We ran PBEsol on tetragonal GdCuMnGe2 [I-4m2, #119] and found that its lattice parameter a is 4.007 angstrom, its unit-cell parameter c is 10.48 angstrom, its ρ is 8.309 g/cm3, its average distance from each atom to its closest neighbor is 2.559 angstrom, its shortest Cu nearest-neighbour distance is 2.425 angstrom and its d_max from Cu to its first coordination shell is 2.425 angstrom.
When tetragonal YIn2Ga2 [I4/mmm, #139] is calculated with PBEsol, the frequency of the lowest Γ-point optical mode (negative values denote imaginary frequencies) is -50.86 cm^-1.
We ran PBEsol on tetragonal Au2InO4 [I4_1/a, #88] (remark: without LO-TO splitting) and found that its maximum zone-center phonon frequency (no LO-TO splitting) is 552 cm^-1.
We ran r²SCAN on rhombohedral KInC2O6 [R-3, #148] (+1.6% (0001) biaxial strain, out-of-plane dimension fixed) and found that its calculated smallest valence-to-conduction band gap at the same k-point is 4.562 eV.
When InAsO4 [I41/a] is calculated with SCAN+rVV10 (remark: doubtful), the harmonic mean of the directional hole effective masses is 2.812 m_e.
When Pb2Zn2Se3Te [Pm] is calculated with LDA, the harmonic mean of the directional hole effective masses is 0.626 m_e.
When hexagonal TiPtSi [P-62m, #189] is calculated with PET-MAD-S 1.6 (machine-learned potential) (remark: without LO-TO splitting), the maximum zone-center phonon frequency (no LO-TO splitting) is 404 cm^-1.
When tetragonal Mg2HfZn3 [P4/mmm, #123] is calculated with PET-OMAD-S (machine-learned potential), the frequency of the lowest Γ-point optical mode (negative values denote imaginary frequencies) is 85.78 cm^-1.
We ran PBEsol on MgSc2In [P4/mmm] and found that its E_f is -0.33 eV atom⁻¹.
We ran r²SCAN on tetragonal ordered Hf0.5Ti1.5Ge [I4mm, #107] and found that its near-Fermi-level density of states (DOS, window half-width ≈ 0.2 eV) is 0.908 states/eV per atom.
When rhombohedral YIn3O6 [R3, #146] is calculated with PBEsol, the frequency of the lowest Γ-point optical mode (negative values denote imaginary frequencies) is 128.5 cm^-1, the average ε_∞ is 4.758, the direction-averaged n(0) is 2.181 and the optical anisotropy Δn (n_e − n_o) is -0.066.
We ran r²SCAN on half-Heusler ScPdBi [F-43m] and found that its E_f is -0.92 eV atom⁻¹.
When Sr2Y2LiAgSe6 [Amm2] is calculated with r2SCAN+SOC (remark: doubtful: it includes the strain energy of another functional's geometry), the E_f is -1.92 eV atom⁻¹.
We ran HSE06 on monoclinic ordered Mg0.25Zn0.5Cd0.25S0.5Se0.5 [Pm, #6] and found that its longitudinal acoustic velocity (polycrystalline average) is 4.617 km/s, its polycrystalline transverse sound velocity is 2.338 km/s and its elastic-constant Debye temperature T_D is 272.0 K.
When tetragonal Ti3NbCN3 [P4/mmm, #123] is calculated with mBEEF, the near-Fermi-level density of states (DOS, window half-width ≈ 0.2 eV) is 0.384 states/eV per atom.
When orthorhombic La2Ir2Ni [Immm, #71] is calculated with PBEsol, the elastic-constant Debye temperature T_D is 185.6 K.